Simulation summary

[MS2] PdBaSi (space group No. 198): density = 6.07 g/cm³, density of states at the Fermi level = 0.23 per eV per atom